Within r2SCAN meta-GGA, LaNiSi in I41md is found to have an energy of formation of -0.7 eV/atom.
TaVNbWO8 in Imm2 was studied in r2SCAN meta-GGA (remark: doubtful: it includes the strain energy of another functional's geometry), where its energy of formation equals -2.6 eV/atom.
Within DFT-LDA, BaCaTiRuO6 in Pmmm is found to have an energy of formation of -2.8 eV/atom.
W4As4I3Br in Pm was studied in DFT-LDA (remark: doubtful: it includes the strain energy of another functional's geometry), where its energy of formation equals 0.0 eV/atom.
A sheet of ZrSeS2 in Pm (1 layer) was studied in rev-vdW-DF2, where its energy of formation equals -1.2 eV/atom.
Al4AsPS3 in P-6m2 was studied in GGA-PBE, where its energy of formation equals -0.5 eV/atom.
Co3NiGe2 in Pm was studied in r2SCAN meta-GGA, where its energy of formation equals -0.1 eV/atom.
Within DFT-LDA, ordered InSe0.5S0.5 in R3m (remark: doubtful: it includes the strain energy of another functional's geometry) is found to have an energy of formation of -0.6 eV/atom.